DFT results

Formula; Space group; observed; Functional; Result
LiPHF₅; P4/n, No. 85; -; r²SCAN; "D_calc 2.18 g/cm³; energy above the convex hull of competing phases 32 meV atom⁻¹; cohesive energy of the solid 3.97 eV/atom"
SnTe (tin telluride); R3̄m, No. 166; SnTe (Fm-3m): density = 6.478 g/cm³; vdW-DF-cx; "D_calc 6.36 g/cm³; energy above the convex hull of competing phases 74 meV atom⁻¹; total DOS at the Fermi energy 0.08 per eV per atom"
SrCaCu₄As₄; P4mm, No. 99; -; r²SCAN; "D_calc 6.25 g/cm³; energy above the convex hull of competing phases 8 meV atom⁻¹; cohesive energy of the solid 3.68 eV/atom; total DOS at the Fermi energy 0.32 per eV per atom"
CaTaN₂; R3̄m, No. 166; -; r²SCAN; "D_calc 8.59 g/cm³; energy above the convex hull of competing phases 20 meV atom⁻¹; total DOS at the Fermi energy 0.31 per eV per atom"
Li₃Ge₄Br₁₁; P1̄, No. 2; -; r²SCAN; "D_calc 3.62 g/cm³; energy above the convex hull of competing phases 29 meV atom⁻¹; cohesive energy of the solid 2.88 eV/atom"
Zr₃MoC₄; R3̄m, No. 166; -; r²SCAN; "D_calc 7.06 g/cm³; energy above the convex hull of competing phases 59 meV atom⁻¹; cohesive energy of the solid 7.38 eV/atom; total DOS at the Fermi energy 0.26 per eV per atom"
LiBeAs; P4/nmm; density = 3.41 g/cm³ (ZrSiS type, single crystal); r²SCAN; "D_calc 3.49 g/cm³; energy above the convex hull of competing phases -121 meV atom⁻¹; cohesive energy of the solid 3.33 eV/atom"
ZnWO₂Cl₄; Cm, No. 8; -; r²SCAN+D4; "D_calc 3.94 g/cm³; energy above the convex hull of competing phases 5 meV atom⁻¹"
NaTl₂BiF₆; Fm3̄m, No. 225; -; r²SCAN; "D_calc 6.99 g/cm³; energy above the convex hull of competing phases 45 meV atom⁻¹; cohesive energy of the solid 3.65 eV/atom"
LuAgO₂; P6₃/mmc, No. 194; -; r²SCAN; "D_calc 8.38 g/cm³; energy above the convex hull of competing phases -4 meV atom⁻¹; cohesive energy of the solid 5.69 eV/atom"
Bi₂GeO₅; Cmc2₁, No. 36; -; r²SCAN; "D_calc 8.08 g/cm³; energy above the convex hull of competing phases 8 meV atom⁻¹; cohesive energy of the solid 4.36 eV/atom"
Tl₂GeSe₃; P1̄, No. 2; density = 6.81 g/cm³ (triclinic, X-ray density); r²SCAN+rVV10; "D_calc 6.86 g/cm³; cohesive energy of the solid 3.24 eV/atom"
Cs₂CdSnF₆; Fm3̄m, No. 225; -; r²SCAN+rVV10; "D_calc 5.29 g/cm³; energy above the convex hull of competing phases 68 meV atom⁻¹; cohesive energy of the solid 3.87 eV/atom"
rock-salt lithium hydride; -; density = 0.78 g/cm³ (288 to 293 K), cohesive energy = 112.1 kcal/mol (atomization energy per formula unit); r²SCAN; "D_calc 0.82 g/cm³; energy above the convex hull of competing phases -126 meV atom⁻¹; cohesive energy of the solid 2.42 eV/atom"
LaSe2; P4/nmm; -; r²SCAN+rVV10; "D_calc 6.43 g/cm³; energy above the convex hull of competing phases 35 meV atom⁻¹; cohesive energy of the solid 5.22 eV/atom; total DOS at the Fermi energy 0.15 per eV per atom"
NaBBr₄; Cmcm, No. 63; -; r²SCAN+rVV10; "D_calc 3.51 g/cm³; energy above the convex hull of competing phases 42 meV atom⁻¹; cohesive energy of the solid 3.16 eV/atom"